Computed values

Compound  Space group  Case  Method  Computed E_gap [eV]
PbGeSSe  Pmn21  +3% shear strain between [001] and [100]  hybrid DFT (HSE06)  0.7